| Crystal | System | Theory | Remark | Result |
|---|---|---|---|---|
| reaction Rh(C2H4)2(Cp)* → Rh(C2H4)(Cp)* + C2H4* on Rh(111) precovered with 1.3 (Cp) per nm² | surface cell area 1.57 nm² | harmonic transition-state theory on rev-vdW-DF2 | this method missed its lab check on clean surfaces' barriers; may be too fast, as any rise to the separated fragments isn't counted | log10 of the forward rate constant in s⁻¹ (200 °C) 4.1; log10 of the forward rate constant in s⁻¹ (300 °C) 6.0; log10 of the forward rate constant in s⁻¹ (400 °C) 7.3 |
| the reaction CHNH* → CNH* + H* on Si-terminated Mo3Si(110) | - | harmonic transition-state theory on RPBE//rev-vdW-DF2 | - | log10 of the forward rate constant in s⁻¹ (200 °C) 2.9; log10 of the forward rate constant in s⁻¹ (300 °C) 4.8; log10 of the forward rate constant in s⁻¹ (400 °C) 6.1; log10 of the backward rate constant in s⁻¹ (300 °C, per site at unit coverages) 6.4 |
| cyclo[C(CH$_{3}$)(SiCl$_{2}$)CHCHCHCH]* dissociation to cyclo[C(CH$_{3}$)(SiCl)CHCHCHCH]* + Cl* over the Sc/Si-terminated (010) surface of ScSi (indexed with c < a < b) | - | harmonic transition-state theory on r2SCAN+rVV10//rev-vdW-DF2 | the same calculation in rev-vdW-DF2 missed its lab check on barriers | log10 of the forward rate constant in s⁻¹ (200 °C) 9.4; log10 of the forward rate constant in s⁻¹ (300 °C) 10.1; log10 of the forward rate constant in s⁻¹ (400 °C) 10.6 |
| the reaction MoBr* → Mo* + Br* on Si-terminated Mo5Si3(110) | - | harmonic transition-state theory on r2SCAN+rVV10//rev-vdW-DF2 | the same calculation in rev-vdW-DF2 missed its lab check on barriers; the barrier may be too low, as DFT didn't follow the whole path | log10 of the forward rate constant in s⁻¹ (200 °C) -2.3; log10 of the forward rate constant in s⁻¹ (300 °C) 0.3; log10 of the forward rate constant in s⁻¹ (400 °C) 2.2; log10 of the backward rate constant in s⁻¹ (300 °C, per site at unit coverages) 5.2 |
| surface reaction WOCl$_{4}$(ads) + H(ads) → WOCl$_{3}$(ads) + HCl(ads) on W(110) | - | harmonic transition-state theory on optB88-vdW//rev-vdW-DF2 | the same calculation in rev-vdW-DF2 missed its lab check on barriers; the barrier may be far too high, as the path may not begin at the reactant's lowest pose; only an estimate, as no saddle converged | log10 of the forward rate constant in s⁻¹ (200 °C, per site at unit coverages) -7.1; log10 of the forward rate constant in s⁻¹ (300 °C, per site at unit coverages) -3.2; log10 of the forward rate constant in s⁻¹ (400 °C, per site at unit coverages) -0.4; log10 of the backward rate constant in s⁻¹ (300 °C, per site at unit coverages) 5.0 |
| reaction IrO(MeCp)* → IrO* + (MeCp)* on Ir(211) | - | harmonic transition-state theory on r2SCAN+rVV10//rev-vdW-DF2 | the same calculation in rev-vdW-DF2 missed its lab check on barriers | log10 of the forward rate constant in s⁻¹ (200 °C) 11.1; log10 of the forward rate constant in s⁻¹ (300 °C) 11.4; log10 of the forward rate constant in s⁻¹ (400 °C) 11.6; log10 of the backward rate constant in s⁻¹ (300 °C, per site at unit coverages) 2.1 |
| surface reaction CH$_{3}$C(ads) + O(ads) → CH$_{2}$C(ads) + OH(ads) on Mo(321) | - | harmonic transition-state theory on rev-vdW-DF2 | this method missed its lab check on barriers | log10 of the forward rate constant in s⁻¹ (200 °C, per site at unit coverages) 1.2; log10 of the forward rate constant in s⁻¹ (300 °C, per site at unit coverages) 3.2; log10 of the forward rate constant in s⁻¹ (400 °C, per site at unit coverages) 4.7; log10 of the backward rate constant in s⁻¹ (300 °C, per site at unit coverages) 4.8 |
| reaction Rh(CH$_{2}$CHCH)(CO)$_{2}$* → Rh(CO)$_{2}$* + CH$_{2}$CHCH* on Si-terminated MnP-type RhSi(011) (axes b < a < c) | - | harmonic transition-state theory on RPBE//rev-vdW-DF2 | - | log10 of the forward rate constant in s⁻¹ (200 °C) 13.0; log10 of the forward rate constant in s⁻¹ (300 °C) 13.1; log10 of the forward rate constant in s⁻¹ (400 °C) 13.1; log10 of the backward rate constant in s⁻¹ (300 °C, per site at unit coverages) 7.3 |
| reaction CuI* + Zn* → ZnI* + Cu* on Cu(111) | - | harmonic transition-state theory on optB88-vdW//rev-vdW-DF2 | the same calculation in rev-vdW-DF2 missed its lab check on barriers; no saddle, and the path may rise further | log10 of the forward rate constant in s⁻¹ (200 °C, per site at unit coverages) 11.0; log10 of the forward rate constant in s⁻¹ (300 °C, per site at unit coverages) 11.3; log10 of the forward rate constant in s⁻¹ (400 °C, per site at unit coverages) 11.5; log10 of the backward rate constant in s⁻¹ (300 °C, per site at unit coverages) 13.0 |
| reaction Ru(chd)(CO)* → Ru(CO)* + chd* on Ru(10-11) | chd: 1,3-cyclohexadiene | harmonic transition-state theory on optB88-vdW//rev-vdW-DF2 | the same calculation in rev-vdW-DF2 missed its lab check on barriers; close to its periodic image, so may depend on the cell's size; the barrier may be too low, as DFT didn't follow the whole path; DFT didn't follow the whole path | log10 of the forward rate constant in s⁻¹ (200 °C) -0.2; log10 of the forward rate constant in s⁻¹ (300 °C) 2.1; log10 of the forward rate constant in s⁻¹ (400 °C) 3.7; log10 of the backward rate constant in s⁻¹ (300 °C, per site at unit coverages) 2.8 |
| the reaction Al(CH3)3I* + TiI3* → Al(CH3)2I* + Ti(CH3)I3* on Al-terminated Al3Ti(110) | - | harmonic transition-state theory on rev-vdW-DF2 | this method missed its lab check on barriers; only an estimate, as no saddle converged | log10 of the forward rate constant in s⁻¹ (200 °C, per site at unit coverages) 7.3; log10 of the forward rate constant in s⁻¹ (300 °C, per site at unit coverages) 8.2; log10 of the forward rate constant in s⁻¹ (400 °C, per site at unit coverages) 8.8 |
| splitting of chemisorbed AlBrI$_{2}$ into adsorbed AlBrI and an iodine adatom on Al-terminated Al$_{3}$Ta(110) | - | harmonic transition-state theory on rev-vdW-DF2 | this method missed its lab check on barriers | log10 of the forward rate constant in s⁻¹ (200 °C) 8.7; log10 of the forward rate constant in s⁻¹ (300 °C) 9.3; log10 of the forward rate constant in s⁻¹ (400 °C) 9.8; log10 of the backward rate constant in s⁻¹ (300 °C, per site at unit coverages) 11.5; log10 of the reaction probability per collision from the gas (300 °C) 0.0 |
| the reaction CoCl* → Co* + Cl* on Co/Si-terminated CoSi(100) | - | harmonic transition-state theory on optB88-vdW//rev-vdW-DF2 | the same calculation in rev-vdW-DF2 missed its lab check on barriers | log10 of the forward rate constant in s⁻¹ (200 °C) 4.4; log10 of the forward rate constant in s⁻¹ (300 °C) 5.8; log10 of the forward rate constant in s⁻¹ (400 °C) 6.9; log10 of the backward rate constant in s⁻¹ (300 °C, per site at unit coverages) 12.5 |
| ScCl$_{3}$* + H* -> ScCl$_{2}$* + HCl* on Al/Sc-terminated Al$_{3}$Sc (111) | - | harmonic transition-state theory on rev-vdW-DF2 | this method missed its lab check on barriers; no saddle, and the path may rise further | log10 of the forward rate constant in s⁻¹ (200 °C, per site at unit coverages) -11.6; log10 of the forward rate constant in s⁻¹ (300 °C, per site at unit coverages) -7.0; log10 of the forward rate constant in s⁻¹ (400 °C, per site at unit coverages) -3.8; log10 of the backward rate constant in s⁻¹ (300 °C, per site at unit coverages) 12.8 |
| surface step RuCl4* + H* ⟶ RuCl3* + HCl* on RuAl(100) terminated by Al | - | harmonic transition-state theory on optB88-vdW//rev-vdW-DF2 | the same calculation in rev-vdW-DF2 missed its lab check on barriers; only an estimate, as no saddle converged | log10 of the forward rate constant in s⁻¹ (200 °C, per site at unit coverages) -14.2; log10 of the forward rate constant in s⁻¹ (300 °C, per site at unit coverages) -9.1; log10 of the forward rate constant in s⁻¹ (400 °C, per site at unit coverages) -5.5 |
| loss of F from Al(CH$_{3}$CH(CH$_{2}$)CH$_{3}$)2F* to form Al(CH$_{3}$CH(CH$_{2}$)CH$_{3}$)2* + F* on the CoAl(110) facet with a mixed aluminum–cobalt top layer | - | harmonic transition-state theory on r2SCAN+rVV10//rev-vdW-DF2 | the same calculation in rev-vdW-DF2 missed its lab check on barriers; only an estimate, as no saddle converged; the slab's lower magnetic state isn't used | log10 of the forward rate constant in s⁻¹ (200 °C) 8.1; log10 of the forward rate constant in s⁻¹ (300 °C) 9.0; log10 of the forward rate constant in s⁻¹ (400 °C) 9.6; log10 of the backward rate constant in s⁻¹ (300 °C, per site at unit coverages) 11.8; log10 of the reaction probability per collision from the gas (300 °C) 0.0 |
| RhH(PF$_{3}$)$_{2}$(ads) → RhH(PF$_{3}$)(ads) + PF$_{3}$(ads) on mixed-terminated (Al/Rh) RhAl(110) | - | harmonic transition-state theory on optB88-vdW//rev-vdW-DF2 | the same calculation in rev-vdW-DF2 missed its lab check on barriers; no saddle, as the path falls straight to the products | log10 of the forward rate constant in s⁻¹ (200 °C) 6.4; log10 of the forward rate constant in s⁻¹ (300 °C) 7.6; log10 of the forward rate constant in s⁻¹ (400 °C) 8.5; log10 of the backward rate constant in s⁻¹ (300 °C, per site at unit coverages) 3.9 |
| splitting of chemisorbed SiHI$_{3}$ into adsorbed SiHI$_{2}$ and an iodine adatom on Si-terminated CoSi$_{2}$(111) | - | harmonic transition-state theory on r2SCAN+rVV10//rev-vdW-DF2 | the same calculation in rev-vdW-DF2 missed its lab check on barriers | log10 of the forward rate constant in s⁻¹ (200 °C) 9.3; log10 of the forward rate constant in s⁻¹ (300 °C) 9.9; log10 of the forward rate constant in s⁻¹ (400 °C) 10.4; log10 of the backward rate constant in s⁻¹ (300 °C, per site at unit coverages) -4.5; log10 of the reaction probability per collision from the gas (300 °C) -2.1 |
| Br transfer from adsorbed TiBr$_{4}$ to the Si/Ti-terminated C54-TiSi$_{2}$(131) surface (unit cell with a < b < c) to give TiBr$_{3}$* and Br* | - | harmonic transition-state theory on rev-vdW-DF2 | this method missed its lab check on barriers; it probably has a faster way to split | log10 of the forward rate constant in s⁻¹ (200 °C) 9.7; log10 of the forward rate constant in s⁻¹ (300 °C) 10.2; log10 of the forward rate constant in s⁻¹ (400 °C) 10.6; log10 of the backward rate constant in s⁻¹ (300 °C, per site at unit coverages) 2.3; log10 of the reaction probability per collision from the gas (300 °C) 0.0 |
| surface reaction cyclo[CH(SiCl$_{3}$)CHCHCHCH](ads) → Cp(ads) + SiCl$_{3}$(ads) on Si-terminated hexagonal MoSi$_{2}$(10$\bar{1}$1) | - | harmonic transition-state theory on r2SCAN+rVV10//rev-vdW-DF2 | the same calculation in rev-vdW-DF2 missed its lab check on barriers | log10 of the forward rate constant in s⁻¹ (200 °C) -9.6; log10 of the forward rate constant in s⁻¹ (300 °C) -5.4; log10 of the forward rate constant in s⁻¹ (400 °C) -2.5; log10 of the backward rate constant in s⁻¹ (300 °C, per site at unit coverages) -3.6; log10 of the reaction probability per collision from the gas (300 °C) -11.0 |
| the reaction MoO(NH)* → Mo(NH)* + O* on Mo/N-terminated β-Mo2N(001) | - | harmonic transition-state theory on r2SCAN+rVV10//rev-vdW-DF2 | the same calculation in rev-vdW-DF2 missed its lab check on barriers; the saddle has no imaginary mode on a rigid slab | log10 of the forward rate constant in s⁻¹ (200 °C) -10.1; log10 of the forward rate constant in s⁻¹ (300 °C) -6.0; log10 of the forward rate constant in s⁻¹ (400 °C) -3.2 |
| SiFCH$_{3}$(ads) → CH$_{3}$(ads) + SiF(ads) on IrSi(011) with Si termination, axes b < a < c | - | harmonic transition-state theory on RPBE//rev-vdW-DF2 | - | log10 of the forward rate constant in s⁻¹ (200 °C) 3.2; log10 of the forward rate constant in s⁻¹ (300 °C) 4.9; log10 of the forward rate constant in s⁻¹ (400 °C) 6.0; log10 of the backward rate constant in s⁻¹ (300 °C, per site at unit coverages) 4.3 |
| splitting of chemisorbed SiClI into adsorbed SiCl and an iodine adatom on Si-terminated NbSi$_{2}$(10$\bar{1}$2) | - | harmonic transition-state theory on optB88-vdW//rev-vdW-DF2 | the same calculation in rev-vdW-DF2 missed its lab check on barriers; the saddle has no imaginary mode on a rigid slab; the surface itself rearranges | log10 of the forward rate constant in s⁻¹ (200 °C) 12.7; log10 of the forward rate constant in s⁻¹ (300 °C) 12.6; log10 of the forward rate constant in s⁻¹ (400 °C) 12.6; log10 of the backward rate constant in s⁻¹ (300 °C, per site at unit coverages) 4.9 |
| decomposition of chemisorbed or physisorbed OSiO to surface-bound SiO and O on Al/Ir-terminated IrAl(110) | - | harmonic transition-state theory on optB88-vdW//rev-vdW-DF2 | the same calculation in rev-vdW-DF2 missed its lab check on barriers | log10 of the forward rate constant in s⁻¹ (200 °C) -0.8; log10 of the forward rate constant in s⁻¹ (300 °C) 1.6; log10 of the forward rate constant in s⁻¹ (400 °C) 3.3 |